Calculated properties

With r2SCAN+rVV10, we obtain for a capacitor at V = 0 (film: wurtzite Al$_{0.67}$Sc$_{0.33}$N (0001), both electrodes: TiN (111) with Ti termination) (8 cation planes thick, ordered alloy with zigzag chains of the rarer cation, rock-salt TiN strained to fit the film, abrupt single-domain model, with 1 N added for each outermost cation at its top interface, polarized away from the top interface, planes counted from the interface that the polarization points away from) (remark: not checked against measurements; the electrode is strained by up to 5.6%; an electrode reconstructed) an average cation charge from Bader analysis in cation layer 1 of 2.22 e, an average cation charge from Bader analysis in cation layer 2 of 2.23 e, an average cation charge from Bader analysis in cation layer 3 of 2.23 e, an average cation charge from Bader analysis in cation layer 4 of 2.23 e, an average cation charge from Bader analysis in cation layer 5 of 2.23 e and an average cation charge from Bader analysis in cation layer 6 of 2.23 e.
With r2SCAN meta-GGA, we obtain for vacant O site in a stack of non-crystalline Ta$_{2}$O$_{5}$ between TiN(001) contacts with 5.2×10¹⁴ more O atoms per cm² (site in the amorphous Ta$_{2}$O$_{5}$ film with 2 Ta bonds, 4.2 Å from the electrode's outermost plane at interface 2, 8.6×10¹³ cm⁻²) (remark: one site in one model; only metastable here; not checked against measurements) an E$_{f}$ at the electrode's E$_{F}$ (O$_{2}$ molecule reference) of 5.95 eV, an energy change for transferring the O from this site into the electrode in place of an inner N, which shifts towards or into the interface (negative when favourable) of 6.11 eV, a ΔE$_{scav}$ for O from this site into a N vacancy already present in the electrode (< 0 favourable) of 1.23 eV and an E(O moved to nearer interface) − E(O at this site) of 3.03 eV.
With r2SCAN with HSE06 band edges, we obtain for a Si substitutional on Sc in ScAl$_{7}$N$_{8}$ (scandium aluminum nitride) [Cm, monoclinic] (ordered phase of the alloy, optimal growth conditions for incorporation, chemical potentials of 0 eV (Si) and -2.13 eV (Sc) relative to their elemental references) (remark: the host itself is unstable; the chemical potentials are unsure; not checked against measurements) a formation energy at the VBM for charge state +1 of -4.80 eV, a formation energy at the VBM for charge state -1 of 6.40 eV and a formation energy (E$_{F}$ = E$_{g}$/2) of -2.13 eV.
Calculations on a Cl atom (bonded to S, and to Ru of the surface) of intact adsorbed SOCl2 on clean (110) surface of RuAl (adsorbate coverage of 1.00 per nm²) with PBEsol ΔSCF on r2SCAN+rVV10 geometries (remark: not checked against measurements; partly dissociated, with a bond stretched by over 18%; at best metastable, as a reacted form is lower) yield a Cl 2p3/2 binding energy shift relative to Cl bonded to S in gas-phase SOCl$_{2}$ (work function of the adsorbate-free surface added) of -3.49 eV.
With HSE06 on r2SCAN+rVV10 geometries, we obtain for a free-standing (001) slab of tetragonal (P42/nmc) Hf$_{0.5}$Zr$_{0.5}$O$_{2}$ with 2 cation layers (clean symmetry-constrained slab with alternating Hf and Zr planes, indexed to a 3.6 Å × 3.6 Å × 5.2 Å cell) (remark: not checked against measurements) an E$_{rel}$ of the parent crystal (reference: bulk monoclinic P21/c) of 124.3 meV per cation.
With rev-vdW-DF2 on r2SCAN+rVV10 geometries, we obtain for the reaction Si-N + HBr → Si-Br + H-N of one molecule with one Si-N bond in a-SiCN:H with 39 at.% H (modeled as Si$_{36}$N$_{22}$C$_{28}$H$_{54}$) (mean value for 3 representative bonds) (remark: the same calculation in r2SCAN+rVV10 missed its lab check on reaction energies; the glass is a bond-switching model; many such bonds gave no path) a Δ$_{r}$E relative to the infinitely separated molecule and glass, negative if exoergic of -0.23 eV.
Calculations on perovskite SrTiO$_{3}$ with 3 Sr replaced by Ba in a supercell of 4 formula units (lowest arrangement found, (001) film at +2% biaxial strain, space group Pmm2, pseudocubic axes a ≤ b) with r2SCAN+rVV10 (remark: not checked against measurements; for one orientation of the dopants; the cell is polar, so this may be a frozen ferroelectric's response; omits the quantum motion that keeps real SrTiO3 non-polar; includes local shifts around the defects) yield a P$_{ion}$ (formal charges) of 28.0 μC/cm2.
Calculations on the reaction H2* → 2 H* on Al/Sc-terminated Al3Sc(111) precovered with 10.3 H per nm² (1.16 nm² of surface per periodic cell) with rev-vdW-DF2 (remark: this method missed its lab check on clean surfaces' barriers) yield an activation energy (E$_{a}$) relative to the adsorbed reactant state of 0.74 eV, a reverse E$_{a}$ relative to isolated adsorbed products of 0.82 eV, a saddle-point energy with respect to the gaseous reactant of 0.61 eV and a ΔE$_{TS}$ relative to the clean surface (gas-phase reference for both) of 0.43 eV.
Calculations on gaseous [LiCl]2 (name: lithium chloride dimer) with B2GP-PLYP-D3(BJ)//ωB97X-D3(BJ) (remark: not checked against measurements; the ion is at best metastable) yield an EA (adiabatic, to the rearranged anion) of 0.12 eV and an anion VDE (rearranged anion structure) of 1.40 eV.
Calculations on the Rb-Ga compound RbGa$_{7}$ [R$\bar{3}$m, rhombohedral] (after r2SCAN structural relaxation) with r2SCAN meta-GGA yield a specific Sharvin conductance, (0001) plane of 0.0526 ×10¹⁵ S/m², a specific Sharvin conductance, (10$\bar{1}$0) plane of 0.184 ×10¹⁵ S/m², a specific Sharvin conductance, (11$\bar{2}$0) plane of 0.186 ×10¹⁵ S/m² and a specific Sharvin conductance, (10$\bar{1}$1) plane of 0.180 ×10¹⁵ S/m².
Calculations on [Mn(C$_{5}$H$_{7}$O$_{2}$)(H$_{2}$O)$_{4}$]⁺(aq) (octahedral, sextet, ligand bound by 2 carbonyl O; ligand, in any protonation state: acetylacetonate) with B3LYP-D4/C-PCM with 12 explicit outer waters yield a mean bond length from Mn to the ligand's carbonyl O of 2.138 Å, an average Mn–O$_{w}$ bond distance of 2.248 Å, a total number of HBs donated to the outer solvating waters of 8 and a no. of H-bonds accepted from outer H₂O of 4.
Calculations on an adatom of Cl on free-standing monolayer SnS (puckered) with HSE06 hybrid DFT (remark: not checked against measurements) yield an E$_{f}$(q = 0), Cl$_{2}$ gas reference of -0.66 eV.
With rev-vdW-DF2 on r2SCAN+rVV10 geometries, we obtain for one Ar atom on free-standing graphene with a divacancy whose 4 rim atoms are replaced by O (remark: r2SCAN+rVV10 missed its lab check on the few such cases measured; partly strain, at r2SCAN+rVV10's lattice constant) a saddle-point energy for passage through the sheet, referenced to the gas phase of 5.49 eV and an energy difference between the permeation transition state and the physisorbed state of 5.61 eV.
With r2SCAN meta-GGA, we obtain for an O atom (bonded to 1 In and 2 Ga; 2.98 Å from the defect) at an O vacancy (charge +2; the missing O was bonded to 1 In and 2 Ga; nearest metals Ga at 2.1 Å, In at 2.4 Å, Ga at 2.5 Å, Ga at 3.2 Å and Ga at 3.4 Å) in amorphous mixed oxide of indium, gallium and zinc in the atomic proportions 1:2:1 (remark: not checked against measurements; a learned potential made the glass; without the cell's charged background, about 0.2 eV higher per unit of positive charge; with the core hole its sign may differ) an initial-state O 1s core-level binding energy shift relative to the O average in the defect-free film of 0.36 eV and a defect-induced initial-state shift in the O 1s binding energy of the same atom of 0.29 eV.
Calculations on Ru single atom + V_S(top) in free-standing 1H-TaS$_{2}$ monolayer with rev-vdW-DF2 (remark: not checked against measurements) yield an out-of-plane migration barrier through the layer, starting at the deepest site of 2.16 eV.
With r2SCAN meta-GGA, we obtain for a Ga atom (bonded to 4 O; 3.11 Å from the defect) at interstitial H (charge -1; as a hydroxyl; nearest metals In at 2.6 Å, In at 2.8 Å, In at 2.9 Å, Ga at 3.0 Å and In at 3.1 Å) in amorphous mixed oxide of indium, gallium and zinc in the atomic proportions 2:2:1 (remark: such values missed their lab check; a learned potential made the glass; the structure isn't a minimum in HSE06; metals trap two of the electrons, and in HSE06 such forms are almost never as stable as charge +1; includes a lasting rearrangement of the glass) a quadrupole interaction constant C_Q of the ⁷¹Ga nucleus of 12.6 MHz and a η$_{Q}$ of 0.30.